DFT results

## initially bare tetragonal SrTiO3(001), TiO2-ended, after replacing 9.9 O per nm² by S, in-plane supercell area: 1.21 nm2
r2SCAN+rVV10 results
remark: a rebuilt layer, which a real surface needn't reach
mean Bader charge (added S bonded to 3 Sr and 2 Ti, with at least one of those over 0.6 Å above it): -1.26 e
mean S-Sr bond length (added S bonded to 3 Sr and 2 Ti, with at least one of those over 0.6 Å above it): 3.022 Å
mean S-Ti bond length (added S bonded to 3 Sr and 2 Ti, with at least one of those over 0.6 Å above it): 2.515 Å

## surface of amorphous InGaZnO₄, initially clean, with HCl adsorbed at an areal density of 7.7 nm⁻², in-plane supercell area: 1.16 nm2
r2SCAN+rVV10 results
remark: a rebuilt layer, which a real surface needn't reach; one patch of a glass that a learned potential made
mean Bader charge (added Cl bonded to 2 Zn): -0.61 e
mean Cl-Zn bond length (added Cl bonded to 2 Zn): 2.362 Å

## initially clean Al(100) after adsorption of 12.6 N atoms per nm², in-plane supercell area: 1.27 nm2
r2SCAN+rVV10 results
remark: a rebuilt layer, which a real surface needn't reach
mean Bader charge (added N bonded to 3 Al): -2.44 e
mean N-Al bond length (added N bonded to 3 Al): 1.818 Å

## NH₂/H-terminated GaN(101̄0) (NH₂ on every top Ga, H on every top N) with 8.1 HCl nm⁻² adsorbed, in-plane supercell area: 0.99 nm2
r2SCAN+rVV10 results
mean Bader charge (added Cl held by hydrogen bonds alone): -0.78 e